DFT results

formula	symmetry	method	result
Ca2Pt9B6	P6/mmm, #191	r²SCAN	density 12.38 g/cm³
FeRuOsGa	F-43m	r²SCAN	density 13.03 g/cm³; cohesive energy 5.57 eV/atom; states at Fermi level 0.662 per eV per atom
ZnTiN2	I-42d, #122	r²SCAN	density 4.91 g/cm³; energy above competing phases 11 meV/atom; cohesive energy 4.99 eV/atom
Fe2P2O7	P-1, #2	r2SCAN+U	density 3.85 g/cm³